LDA gives zinc diselenide (No. 194) a volume of 19.3 Å³/atom.
PBEsol gives NiAl2 (No. 164) (under biaxial strain of +1% in the (0001) plane) a lowest optical phonon at the zone centre (negative if imaginary) of 170.3 cm⁻¹.
rev-vdW-DF2 gives WMoTe4 (P-3m1) (+1.5% biaxial strain in the (0001) plane, other dimensions held) a mean in-plane stress, positive in tension of 2.232 GPa.
PW91 gives zinc-blende indium bismuthide (remark: doubtful: it includes the strain energy of another functional's geometry) a formation energy of 0.00 eV/atom.